Computed values

At the HSE06 hybrid DFT level, MoSn2S3Se3 [R3] shows a computed bandgap of 0.00 eV.